Computed values

single Ag atom adsorbed on the Mo(110) surface at a biaxial tensile strain of 3% | transition-state theory on PBEsol with r2SCAN+rVV10's prefactor (remark: not checked against measurements) | rate per path of hopping in the easiest direction (25 °C) 2.4e+08 s⁻¹ | rate per path of hopping in the easiest direction (100 °C) 1.1e+09 s⁻¹ | rate per path of hopping in the easiest direction (250 °C) 6.9e+09 s⁻¹ | rate per path of hopping in the easiest direction (400 °C) 1.9e+10 s⁻¹
a single Co adatom on two layers of pseudomorphic Ni on Cu(100) | transition-state theory on PBEsol (remark: not checked against measurements; the added element's arrangement is assumed) | rate per path of hopping in the easiest direction (25 °C) 0.0078 s⁻¹ | rate per path of hopping in the easiest direction (100 °C) 6.9 s⁻¹ | rate per path of hopping in the easiest direction (250 °C) 16000 s⁻¹ | rate per path of hopping in the easiest direction (400 °C) 1.2e+06 s⁻¹
single Ga_ad on Si(111) with all top-layer Si atoms singly F-terminated | transition-state theory on HSE06//r2SCAN+rVV10 with r2SCAN+rVV10's prefactor (remark: the same calculation in r2SCAN+rVV10 missed its lab check on barriers; the program warned about an electronic state; an idealized termination; only a scale, as the barrier is under 3 kT) | rate per path of hopping in the easiest direction (100 °C) 8.9e+10 s⁻¹ | rate per path of hopping in the easiest direction (250 °C) 2e+11 s⁻¹ | rate per path of hopping in the easiest direction (400 °C) 3e+11 s⁻¹
isolated F adatom on Rh(110) | transition-state theory on r2SCAN+rVV10 with PBEsol's prefactor (remark: this method missed its lab check on barriers; the slab's magnetism may be an artefact; only a scale, as the barrier is under 3 kT) | rate per path of hopping in the easiest direction (400 °C) 5.1e+11 s⁻¹